Simulation summary

Crystal; Symmetry; Functional; Result; lab value
Ru2Pt3; R-3m; r²SCAN; "volumetric mass density 17.90 g/cm3; decomposition energy (negative if stable) 18 meV/atom; cohesive energy 5.94 eV atom⁻¹; Fermi-level density of states 1.01 per eV per atom"; -
Ni4B3; Pnma; PBEsol; "volumetric mass density 7.77 g/cm3; decomposition energy (negative if stable) -20 meV/atom; Fermi-level density of states 0.41 per eV per atom"; density = 7.55 g/cm³ (o-Ni4B3, orthorhombic)
Ti9C4O2; P-3c1; r²SCAN; "volumetric mass density 4.86 g/cm3; decomposition energy (negative if stable) 91 meV/atom; cohesive energy 6.52 eV atom⁻¹; Fermi-level density of states 0.69 per eV per atom"; -
CeMgGa3; I-4m2; r2SCAN+rVV10; "volumetric mass density 6.09 g/cm3; decomposition energy (negative if stable) 2 meV/atom; cohesive energy 3.56 eV atom⁻¹; Fermi-level density of states 0.47 per eV per atom"; -
Pd7TlGe2; I4/mmm; r²SCAN; "volumetric mass density 11.07 g/cm3; decomposition energy (negative if stable) 12 meV/atom; cohesive energy 4.26 eV atom⁻¹; Fermi-level density of states 0.29 per eV per atom"; -
La2ReO5; I4/m; r²SCAN; "volumetric mass density 7.49 g/cm3; decomposition energy (negative if stable) -48 meV/atom; cohesive energy 6.77 eV atom⁻¹"; -
ordered VTe0.5Se1.5; Pm; r2SCAN+rVV10; "volumetric mass density 5.91 g/cm3; decomposition energy (negative if stable) 74 meV/atom; cohesive energy 4.18 eV atom⁻¹; Fermi-level density of states 0.40 per eV per atom"; -
Zr6FeTe2; P-62m; r²SCAN; "volumetric mass density 7.42 g/cm3; decomposition energy (negative if stable) -7 meV/atom; cohesive energy 5.36 eV atom⁻¹; Fermi-level density of states 0.58 per eV per atom"; -
KTeS3; P-1; r²SCAN; "volumetric mass density 2.92 g/cm3; decomposition energy (negative if stable) 23 meV/atom; cohesive energy 2.91 eV atom⁻¹"; -
RbBiSiS4; P21/c; r²SCAN; "volumetric mass density 3.92 g/cm3; decomposition energy (negative if stable) -24 meV/atom; cohesive energy 3.72 eV atom⁻¹"; RbBiSiS4 (monoclinic): density = 4.015 g/cm³ (153 K, X-ray density)
actinium nitride; P63mc; r2SCAN+rVV10; "volumetric mass density 8.12 g/cm3; decomposition energy (negative if stable) 29 meV/atom; cohesive energy 5.64 eV atom⁻¹"; -
Gd2Zn; I4/mmm; r²SCAN; "volumetric mass density 7.89 g/cm3; decomposition energy (negative if stable) -3 meV/atom; cohesive energy 3.42 eV atom⁻¹; Fermi-level density of states 0.77 per eV per atom"; -
SiAs4Se8; F-43m; r2SCAN+rVV10; "volumetric mass density 4.91 g/cm3; decomposition energy (negative if stable) 49 meV/atom; cohesive energy 3.15 eV atom⁻¹"; -
MnFeSi; P3m1; r²SCAN; "volumetric mass density 7.21 g/cm3; decomposition energy (negative if stable) 133 meV/atom; cohesive energy 4.41 eV atom⁻¹; Fermi-level density of states 0.32 per eV per atom"; -
scandium(III) selenide; Fddd; r²SCAN; "volumetric mass density 4.48 g/cm3; decomposition energy (negative if stable) -100 meV/atom; cohesive energy 5.10 eV atom⁻¹"; density = 4.55 g/cm³ (Sc2S3 type, orthorhombic, 298 K), cohesive energy = 4.91 eV per atom (heats of formation)
CdBiSb; P1; r2SCAN+rVV10; "volumetric mass density 8.49 g/cm3; decomposition energy (negative if stable) 116 meV/atom; cohesive energy 2.16 eV atom⁻¹; Fermi-level density of states 0.37 per eV per atom"; -